{"compound": "Sn(BF4)2", "space_group": "P4/nnc", "method": "r²SCAN, calibrated", "isomer shift of ¹¹⁹Sn [mm/s]": 4.88}